Computed values

HSE06 predicts that a vacancy–As defect pair (V_O–As_Si) in alpha-quartz SiO2 (#154) has an E_b (Fermi level at the conduction band minimum, energy cost of separating the pair) of 1.15 eV and an E_b (neutral defects, energy cost of separating the pair) of 2.24 eV.